{"formula": "CoFe2Ni3Pt2", "sg": "Pmmm, No. 47", "case": "uniaxial [100] strain of -2.25%, laterally clamped", "xc": "EAM (force field)", "E_strain [meV/atom]": 3.979, "uniaxial stress (tension positive) [GPa]": -4.907}
{"formula": "BaBiKTe3", "sg": "P2_1/m, No. 11", "xc": "PET-MAD-S 1.6 (machine-learned potential)", "remark": "without LO-TO splitting", "highest-frequency Γ mode without LO–TO splitting [cm-1]": 133}
{"formula": "chalcopyrite AgGaS2", "sg": "I-42d", "case": "+1% uniaxial strain along [100]", "xc": "WC", "E_strain [meV/atom]": 0.306, "uniaxial stress (tension positive) [GPa]": 0.401}
{"formula": "TaW3S8", "sg": "P-6m2", "xc": "GFN1-xTB (tight binding)", "remark": "doubtful: it relaxed to a cell whose proportions differ from the given one's by over 8%", "elastic stiffness constant C33 [GPa]": 86.19, "elastic stiffness constant C44 [GPa]": 7.43, "Poisson's ratio (Voigt–Reuss–Hill average)": 0.293}